Computed values

| compound | symmetry | theory | remark | ΔE_f [eV per atom] |
|---|---|---|---|---|
| Co3Ni | R-3m | OFR2 | doubtful: it includes the strain energy of another functional's geometry | 0.01 |
| FeMnPtPd2Ni3 | Pm | rMS-RPBEl | doubtful: it includes the strain energy of another functional's geometry | -0.10 |
| RhPtGe2 | Pmn21 | r²SCAN | - | -0.57 |
| MnCoPt2Ni2 | P2/m | r²SCAN | - | -0.21 |
| Os7Ru2As6 | R3 | GGA-PBEsol | - | 0.36 |
| PtAuPdCu3 | I4/mmm | r²SCAN | - | -0.13 |
| Ba3SrIr2O9 | P-3m1 | MACE-MPA-0 (machine-learned potential) | - | -1.97 |
| OsRuFe2P4 | Pm | MS-B86bl | - | -0.44 |